First-principles data

DFT-r2SCAN predicts that HgBe4Se2Te3 [R3m] (remark: doubtful) has an electron effective mass of 0.49 m_e.
DFT (LDA) gives NbSe2 (niobium diselenide) [P63/mmc, hexagonal] (remark: doubtful: it includes the strain energy of another functional's geometry) a formation energy of -0.88 eV/atom.